Computed values

Calculations on a Ga atom (in CH3Ga; bonded to C, and to 4 O of the surface) of the adsorbed product of the step O-H* + O-GaMe2* → (O)2GaMe* + CH4 (earlier: GaMe3 binds at O-H and loses Me as CH4) on (010) β-Ga₂O₃ hydroxylated to 5.8 bridging and 5.8 terminal OH/nm² (coverage 0.73 per nm²) with r2SCAN ΔSCF on r2SCAN+rVV10 geometries (remark: its lab check passed, but had no case like this; the product may have lower forms) yield a core-level Ga 2p3/2 binding-energy shift (relative to the substrate's own line) of -0.34 eV, an initial-state part of the Ga 2p3/2 shift (relative to the substrate's own line) of -0.41 eV and a final-state (screening) part of the Ga 2p3/2 shift (relative to the substrate's own line) of 0.07 eV.